Pt2Te (P63/mmc, hexagonal), (10-10) surface plane, t_film = 13.5 Å; HSE06; calculated bandgap energy 0.00 eV
AuLiC2 (P-6m2, hexagonal), (11-20) surface plane, t_film = 5.6 Å; r²SCAN; calculated bandgap energy 1.71 eV
WLuBa2O6 (Fm-3m, cubic); HSE06; calculated bandgap energy 0.00 eV
ordered Sn0.5Ge0.5S0.5Se0.5 (Pmmn, orthorhombic), (1 0 0) surface plane, t_film = 8.0 Å; HSE06; calculated bandgap energy 1.26 eV
SnPd6Te2 (P-62m, hexagonal), (10-10) surface plane, t_film = 6.4 Å; HSE06; calculated bandgap energy 0.00 eV
Ag4Au4Ga2Sb (C2/m); HSE06; calculated bandgap energy 0.00 eV
CrNaSe2 (R3m, rhombohedral), (11-20) surface plane, t_film = 5.6 Å; HSE03; calculated bandgap energy 0.00 eV
ordered ZnS0.8Te0.2 (I-4, tetragonal), (1 0 0) surface plane, t_film = 4.3 Å; PBEsol; calculated bandgap energy 1.81 eV